First-principles data

| compound | space group | functional | formation energy per atom [eV atom⁻¹] |
|---|---|---|---|
| rhombohedral PtRh₂Te₄ | R3̄m | r²SCAN+rVV10 | -0.3 |
| La3Y2Sb3As | P63/mcm | r²SCAN | -1.3 |
| Rh3CdPb2 | P6/mmm | r²SCAN | -0.1 |
| trigonal KC₈Cl | P3m1 | r²SCAN+rVV10 | -0.4 |